Q: What does HSE06 ΔSCF on r²SCAN geometries give for an O atom (neighbours Zn at 1.94 Å (which has 4 O), Zn at 1.97 Å (4 O), Zn at 2.04 Å (4 O), In at 2.08 Å (5 O); 2.96 Å from the defect) at an O vacancy holding one H (charge +1; as H on metal; the missing O was bonded to 3 In; nearest metals In at 2.1 Å, In at 2.1 Å, In at 2.2 Å, Zn at 2.9 Å and Ga at 3.4 Å) in non-crystalline InGaZnO₄ formed by cooling at 3 kelvin per picosecond (remark: not checked against measurements; a learned potential made the glass; without the cell's charged background, about 0.2 eV higher per unit of positive charge)?
A: The O 1s XPS binding energy shift vs. the mean over O atoms in the defect-free film is -0.09 eV.

Task: estimate the DFT (PBEsol) result for a missing Al atom paired with Hf replacing Al (V_Al–Hf_Al) in sapphire (alumina) (in the lowest form on its migration path) (remark: not checked against measurements).
Answer: lowest eigenvalue of the elastic dipole tensor in charge state -2, with the Fermi level at the VBM (positive for lattice expansion) 15.5 eV, elastic dipole P_mid (intermediate eigenvalue, positive for outward expansion of the crystal), charge -2, E_F = VBM 18.2 eV and elastic dipole tensor, max. principal value (q = -2, E_F at VBM, > 0 for expansion) 28.0 eV

Q: What does RPBE give for regular network Ga-O bond near the interface of a-InGaZn₄O₇ with an a-HfO₂ overlayer (2.1 Å into the amorphous InGaZn4O7 from interface 1, total charge 0, reaction: Ga-O + H2 → Ga-H + H-O) (remark: one path at one site in one model; the products have a lower arrangement; not checked against measurements)?
A: The reverse activation energy is 0.16 eV and the E_FS − E_IS is 0.05 eV.

Task: estimate the DFT (r2SCAN) result for oxygen vacancy with incorporated sulfur near the interface between amorphous Al₂O₃ and the amorphous InGaZnO₄ beneath it (2.4 Å into the amorphous InGaZnO4 from interface 1) (remark: one site in one model; a metastable level in HSE06; the glass itself may hold the carrier; the same calculation in HSE06 missed its lab check).
Answer: E_t − E_v (+1/0), a-InGaZnO₄ 0.11 eV